We ran harmonic transition-state theory on RPBE//rev-vdW-DF2 on HCOOH* + Cl* → HCOO* + HCl* on Mo(110) (8.0 Cl/nm² precoverage) (supercell area of 1.12 nm²) (remark: the layer rearranges into a higher form than its reference, and a lower one may exist; the barrier may be far too high, as the path may not begin at the reactant's lowest pose; may be too fast, as any rise to the separated fragments isn't counted) and found that its log10 of the forward rate constant in s⁻¹ (200 °C, per site at unit coverages) is 8.5, its log10 of the forward rate constant in s⁻¹ (300 °C, per site at unit coverages) is 9.6 and its log10 of the forward rate constant in s⁻¹ (400 °C, per site at unit coverages) is 10.3.
When RuO2* → RuO* + O* on Ru(0001) already carrying 5.9 × 10¹⁴ N adatoms/cm² (supercell area of 1.02 nm²) is calculated with harmonic transition-state theory on optB88-vdW//rev-vdW-DF2 (remark: the same calculation in rev-vdW-DF2 missed its lab check on clean surfaces' barriers), the log10 of the forward rate constant in s⁻¹ (200 °C) is 7.8, the log10 of the forward rate constant in s⁻¹ (300 °C) is 8.7, the log10 of the forward rate constant in s⁻¹ (400 °C) is 9.2 and the log10 of the backward rate constant in s⁻¹ (300 °C, per site at unit coverages) is 5.8.
When CCHCHCCHCO* → CHCCHCHC* + CO* on Rh(211) is calculated with harmonic transition-state theory on optB88-vdW//rev-vdW-DF2 (remark: the same calculation in rev-vdW-DF2 missed its lab check on barriers), the log10 of the forward rate constant in s⁻¹ (200 °C) is 7.0, the log10 of the forward rate constant in s⁻¹ (300 °C) is 8.2, the log10 of the forward rate constant in s⁻¹ (400 °C) is 9.0 and the log10 of the backward rate constant in s⁻¹ (300 °C, per site at unit coverages) is 0.0.
When scission of surface-bound CH3CH(CH)NCH into surface-bound CH3CHCH and HCN on the Al/Co termination of CoAl(110) is calculated with harmonic transition-state theory on optB88-vdW//rev-vdW-DF2 (remark: the same calculation in rev-vdW-DF2 missed its lab check on barriers), the log10 of the forward rate constant in s⁻¹ (200 °C) is 8.0, the log10 of the forward rate constant in s⁻¹ (300 °C) is 9.0, the log10 of the forward rate constant in s⁻¹ (400 °C) is 9.7 and the log10 of the backward rate constant in s⁻¹ (300 °C, per site at unit coverages) is 1.2.
When the rearrangement of a ring-shaped C5 cluster adsorbed on Ir(111) into adsorbed CCCCC (ring-C5: a ring of bare carbon atoms) is calculated with harmonic transition-state theory on optB88-vdW//rev-vdW-DF2 (remark: the same calculation in rev-vdW-DF2 missed its lab check on barriers), the log10 of the forward rate constant in s⁻¹ (200 °C) is 11.5, the log10 of the forward rate constant in s⁻¹ (300 °C) is 11.8, the log10 of the forward rate constant in s⁻¹ (400 °C) is 12.0 and the log10 of the backward rate constant in s⁻¹ (300 °C) is -3.7.
We ran harmonic transition-state theory on r²SCAN+rVV10//rev-vdW-DF2 on CH2CCH(a) → CH2C(a) + CH(a), θ-CuAl2(001), Al termination (remark: the same calculation in rev-vdW-DF2 missed its lab check on barriers) and found that its log10 of the forward rate constant in s⁻¹ (200 °C) is -6.1, its log10 of the forward rate constant in s⁻¹ (300 °C) is -2.6, its log10 of the forward rate constant in s⁻¹ (400 °C) is -0.1 and its log10 of the backward rate constant in s⁻¹ (300 °C, per site at unit coverages) is -3.3.
When CHC(C)O* → CCO* + CH* on Cu(111) is calculated with harmonic transition-state theory on optB88-vdW//rev-vdW-DF2 (remark: the same calculation in rev-vdW-DF2 missed its lab check on barriers; a lower path, on which other bonds change too, may exist), the log10 of the forward rate constant in s⁻¹ (200 °C) is 7.4, the log10 of the forward rate constant in s⁻¹ (300 °C) is 8.5, the log10 of the forward rate constant in s⁻¹ (400 °C) is 9.3 and the log10 of the backward rate constant in s⁻¹ (300 °C, per site at unit coverages) is 0.6.
When the reaction cyclo[CH(SiH2)CHCHCHCH]* → (Cp)* + SiH2* on Si-terminated TaSi2(10-12) is calculated with harmonic transition-state theory on RPBE//rev-vdW-DF2, the log10 of the forward rate constant in s⁻¹ (200 °C) is 4.2, the log10 of the forward rate constant in s⁻¹ (300 °C) is 6.0, the log10 of the forward rate constant in s⁻¹ (400 °C) is 7.2 and the log10 of the backward rate constant in s⁻¹ (300 °C, per site at unit coverages) is 5.3.
We ran harmonic transition-state theory on r²SCAN+rVV10//rev-vdW-DF2 on dissociation of adsorbed CH2C(C)CH2 into CH2C(C)CH* and H* on Al-terminated RuAl(100) (remark: the same calculation in rev-vdW-DF2 missed its lab check on barriers) and found that its log10 of the forward rate constant in s⁻¹ (200 °C) is -5.7, its log10 of the forward rate constant in s⁻¹ (300 °C) is -2.4, its log10 of the forward rate constant in s⁻¹ (400 °C) is -0.1 and its log10 of the backward rate constant in s⁻¹ (300 °C, per site at unit coverages) is 11.4.
When the reaction SiBr2Cl2* → SiBrCl2* + Br* on Si-terminated C54-TiSi2(111) is calculated with harmonic transition-state theory on r²SCAN+rVV10//rev-vdW-DF2 (remark: the same calculation in rev-vdW-DF2 missed its lab check on barriers), the log10 of the forward rate constant in s⁻¹ (200 °C) is 7.1, the log10 of the forward rate constant in s⁻¹ (300 °C) is 8.1, the log10 of the forward rate constant in s⁻¹ (400 °C) is 8.8, the log10 of the backward rate constant in s⁻¹ (300 °C, per site at unit coverages) is 0.2 and the log10 of the reaction probability per collision from the gas (300 °C) is -5.4.
When PH2* dissociation to PH* + H* on the IrAl(110) surface exposing both Al and Ir is calculated with harmonic transition-state theory on RPBE//rev-vdW-DF2 (remark: the saddle is mainly another motion than the bond's breaking), the log10 of the forward rate constant in s⁻¹ (200 °C) is 6.0, the log10 of the forward rate constant in s⁻¹ (300 °C) is 7.3, the log10 of the forward rate constant in s⁻¹ (400 °C) is 8.2 and the log10 of the backward rate constant in s⁻¹ (300 °C, per site at unit coverages) is 5.7.
When the reaction Mo((CH3)3CN)2(HN(CH3)2)(N(CH3)2)(NH)* → Mo((CH3)3CN)2(N(CH3)2)(NH)* + HN(CH3)2* on Mo/N-terminated β-Mo2N(001) is calculated with harmonic transition-state theory on optB88-vdW//rev-vdW-DF2 (remark: the same calculation in rev-vdW-DF2 missed its lab check on barriers), the log10 of the forward rate constant in s⁻¹ (200 °C) is 12.5, the log10 of the forward rate constant in s⁻¹ (300 °C) is 12.7 and the log10 of the forward rate constant in s⁻¹ (400 °C) is 12.8.
We ran harmonic transition-state theory on RPBE//rev-vdW-DF2 on CH3NC(CH2)NCH3* dissociation to CH3NCNCH3* + CH2* on CoSi2(111)-Si (remark: no saddle, as the path falls straight to the products) and found that its log10 of the forward rate constant in s⁻¹ (200 °C) is 4.6, its log10 of the forward rate constant in s⁻¹ (300 °C) is 6.4, its log10 of the forward rate constant in s⁻¹ (400 °C) is 7.6 and its log10 of the backward rate constant in s⁻¹ (300 °C, per site at unit coverages) is 2.9.
We ran harmonic transition-state theory on optB88-vdW//rev-vdW-DF2 on Al(CH3CH(CH2)CH3)3F* + TiF3* → Al(CH3CH(CH2)CH3)2F* + Ti(CH3CH(CH2)CH3)F3* on the Al-terminated Al3Ti(110) surface (remark: the same calculation in rev-vdW-DF2 missed its lab check on barriers; the barrier may be too low, as DFT didn't follow the whole path) and found that its log10 of the forward rate constant in s⁻¹ (200 °C, per site at unit coverages) is 7.5, its log10 of the forward rate constant in s⁻¹ (300 °C, per site at unit coverages) is 8.4, its log10 of the forward rate constant in s⁻¹ (400 °C, per site at unit coverages) is 9.0 and its log10 of the backward rate constant in s⁻¹ (300 °C, per site at unit coverages) is 3.8.
We ran harmonic transition-state theory on RPBE//rev-vdW-DF2 on the reaction SiHCl3* → SiCl3* + H* on Si-terminated PtSi(011) (axes b < a < c) (remark: the reactant is unbound in this method, so this means little) and found that its log10 of the forward rate constant in s⁻¹ (200 °C) is 9.1, its log10 of the forward rate constant in s⁻¹ (300 °C) is 9.6 and its log10 of the forward rate constant in s⁻¹ (400 °C) is 10.0.